DFT results

At the r2SCAN+rVV10 level, Sr3ZnBi in No. 12 shows a mean atoms-in-molecules (AIM) basin volume for Sr of 28.4 Å³, a mean atoms-in-molecules (AIM) basin volume for Zn of 41.9 Å³ and a mean atoms-in-molecules (AIM) basin volume for Bi of 61.1 Å³.